Simulation summary

[r2SCAN] Pb2Cs3F9 (#164): nearest-neighbour Pb–F distance = 2.14 Å, nearest-neighbour Cs–F distance = 3.20 Å
[r2SCAN] IrCoSrAs2 (#119): nearest-neighbour Co–As distance = 2.40 Å, nearest-neighbour Ir–As distance = 2.40 Å, nearest-neighbour Sr–As distance = 3.33 Å
[r2SCAN+rVV10] C14H14CdN4O4 (#45): nearest-neighbour Cd–O distance = 2.23 Å
[r2SCAN+rVV10] CsTi5Te8 (C2/m): nearest-neighbour Ti–Te distance = 2.74 Å, nearest-neighbour Cs–Te distance = 3.77 Å
[r2SCAN+rVV10] ZrGeTe3 (#62): nearest-neighbour Ge–Te distance = 2.75 Å, nearest-neighbour Zr–Te distance = 2.89 Å
[r2SCAN] Rh9NiMo2 (#2): nearest-neighbour Mo–Rh distance = 2.60 Å, nearest-neighbour Mo–Ni distance = 2.62 Å, shortest Rh–Rh bond length = 2.65 Å
[r2SCAN] Cd4SrLi8 (#139): shortest Cd–Cd bond length = 2.84 Å, nearest-neighbour Li–Cd distance = 2.88 Å, shortest Li–Li bond length = 2.97 Å, nearest-neighbour Li–Sr distance = 3.51 Å
[r2SCAN] InPd2BaSi (#129): nearest-neighbour Pd–Si distance = 2.51 Å, nearest-neighbour Pd–In distance = 2.86 Å, nearest-neighbour Ba–Pd distance = 3.37 Å
[r2SCAN] PdSc4C2 (#63): nearest-neighbour Sc–C distance = 2.28 Å, nearest-neighbour Sc–Pd distance = 2.68 Å
[r2SCAN] ternary skutterudite Rh2Ge3S3: nearest-neighbour Ge–S distance = 2.37 Å, nearest-neighbour Rh–Ge distance = 2.38 Å, nearest-neighbour Rh–S distance = 2.40 Å
[r2SCAN] Ga2Pd3La (#191): nearest-neighbour Pd–Ga distance = 2.58 Å, nearest-neighbour La–Ga distance = 3.25 Å
[r2SCAN+rVV10] C11H15N3O3 (#2): nearest-neighbour H–O distance = 1.03 Å, nearest-neighbour H–N distance = 1.05 Å, nearest-neighbour C–H distance = 1.08 Å, nearest-neighbour C–N distance = 1.16 Å, nearest-neighbour C–O distance = 1.25 Å, shortest C–C bond length = 1.39 Å
[r2SCAN] PdF4 (#19): nearest-neighbour Pd–F distance = 1.84 Å
[r2SCAN+U+rVV10] Tl3WI2Cl6 (P-1): nearest-neighbour W–Cl distance = 2.28 Å, nearest-neighbour Tl–Cl distance = 3.10 Å, nearest-neighbour Tl–I distance = 3.43 Å
[r2SCAN+rVV10] BaEuMgAs2 (Cmc21): nearest-neighbour Mg–As distance = 2.65 Å, nearest-neighbour Eu–As distance = 3.00 Å, nearest-neighbour Ba–As distance = 3.31 Å
[r2SCAN] ScAu8Zn2 (C2/m): nearest-neighbour Au–Zn distance = 2.67 Å, nearest-neighbour Sc–Au distance = 2.83 Å